First-principles data

Crystal; Symmetry; Functional; Volume per atom [Å³ per atom]
Bi2InSe4I; P3m1, #156; r2SCAN+rVV10; 29.9
Na3LuI6; C2; r2SCAN+rVV10; 36.9
LaBiS3; Pnma, #62; r2SCAN; 25.3
CaInGa; P63mc, #186; r2SCAN; 24.0
Pd2Cu3Zn4In; R-3m, #166; r2SCAN; 14.0
La2Os3Al; R-3m, #166; r2SCAN; 19.4
Ca2ZnBr6; Cm, #8; r2SCAN+rVV10; 30.9
Na2LiVO4; I-4; r2SCAN; 12.9